DFT results

* rhombohedral Al₃Te₄ (space group R-3m): r2SCAN+rVV10 atomic volume 26.9 Å³ per atom
* NbV2B (space group Cmcm): r2SCAN atomic volume 12.5 Å³ per atom
* Zr4Zn3 (space group I4/mmm): r2SCAN atomic volume 19.4 Å³ per atom
* tetragonal Au₅AgGe (space group P4/mmm): r2SCAN atomic volume 18.2 Å³ per atom
* orthorhombic Cu₃PdLa₂ (space group Fmmm): r2SCAN atomic volume 21.1 Å³ per atom
* monoclinic Sc₆Ge₂P₃Se (space group C2/m): r2SCAN atomic volume 19.8 Å³ per atom
* monoclinic Ga₂InAu₃ (space group P2₁/m): r2SCAN atomic volume 19.8 Å³ per atom
* tetragonal AlPd₅Ti (space group P4/mmm): r2SCAN atomic volume 15.3 Å³ per atom